LAK on r2SCAN geometries predicts that an O atom (neighbours Ga at 1.82 Å (which has 3 O), Zn at 1.92 Å (4 O), Zn at 1.96 Å (4 O); 3.21 Å from the defect) at an O vacancy holding one H (charge 0; as H on metal; the missing O was bonded to 1 Ga and 2 Zn; nearest metals Zn at 1.6 Å, Ga at 1.9 Å, Zn at 1.9 Å, Zn at 3.1 Å and Zn at 3.5 Å) in gallium zinc oxide (amorphous, 1 Ga per 5 Zn) (remark: not checked against measurements; a learned potential made the glass; it may ionize in a larger cell; this form is never the stable one in HSE06) has a Fermi contact coupling A_iso of ¹⁷O of -50.8 MHz, a principal ¹⁷O hyperfine coupling constant of smallest magnitude of -38.3 MHz, an intermediate-magnitude principal component of the oxygen-17 hyperfine interaction of -38.6 MHz and a largest-magnitude ¹⁷O A-tensor principal component of -75.6 MHz.
r2SCAN gives an O atom (neighbours Ga at 1.95 Å (which has 3 O), Zn at 1.97 Å (4 O), Zn at 1.99 Å (4 O), Zn at 2.03 Å (3 O); 2.3 Å from the defect) at an O vacancy with one H 2.1 Å away (charge 0; as H on metal; the missing O was bonded to 1 Ga and 3 Zn; the metals nearest to the vacant site are Ga at 1.7 Å, Zn at 2.1 Å, Zn at 2.4 Å, Zn at 2.4 Å and Zn at 3.3 Å) in gallium zinc oxide (amorphous, 1 Ga per 2 Zn) (remark: not checked against measurements; a learned potential made the glass; it may ionize in a larger cell; this form is never the stable one in HSE06) a Fermi contact coupling A_iso of ¹⁷O of -99.0 MHz, a principal ¹⁷O hyperfine coupling constant of smallest magnitude of -90.0 MHz, an intermediate-magnitude principal component of the oxygen-17 hyperfine interaction of -90.0 MHz and a largest-magnitude ¹⁷O A-tensor principal component of -118 MHz.
LAK on r2SCAN geometries predicts that an O atom (neighbours Ga at 1.86 Å (which has 4 O), In at 2.10 Å (4 O), In at 2.12 Å (5 O); 2.66 Å from the defect) at an O vacancy holding one H (charge 0; as H on metal; the missing O was bonded to 1 In, 1 Ga and 1 Zn; nearest metals Ga at 1.7 Å, Zn at 2.2 Å, In at 2.3 Å, Ga at 2.8 Å and Ga at 3.3 Å) in low-density amorphous InGaZnO4 (5.53 g/cm³) (remark: not checked against measurements; a learned potential made the glass; it may ionize in a larger cell; this form is never the stable one in HSE06) has a Fermi contact coupling A_iso of ¹⁷O of -79.0 MHz, a principal ¹⁷O hyperfine coupling constant of smallest magnitude of -68.0 MHz, an intermediate-magnitude principal component of the oxygen-17 hyperfine interaction of -68.0 MHz and a largest-magnitude ¹⁷O A-tensor principal component of -101 MHz.
r2SCAN gives an O atom (neighbours Ga at 1.85 Å (which has 4 O), Ga at 1.88 Å (3 O), Ga at 1.90 Å (5 O); 5.4 Å from the defect) at an O vacancy holding one H (charge 0; as H on metal; the missing O was bonded to 3 Ga; nearest metals Ga at 2.0 Å, Ga at 2.1 Å, Ga at 2.1 Å, Ga at 3.0 Å and Ga at 3.2 Å) in non-crystalline Ga2O3 (remark: not checked against measurements; a learned potential made the glass; this form is never the stable one in HSE06) a Fermi contact coupling A_iso of ¹⁷O of -44.5 MHz, a principal ¹⁷O hyperfine coupling constant of smallest magnitude of -34.1 MHz, an intermediate-magnitude principal component of the oxygen-17 hyperfine interaction of -34.3 MHz and a largest-magnitude ¹⁷O A-tensor principal component of -65.0 MHz.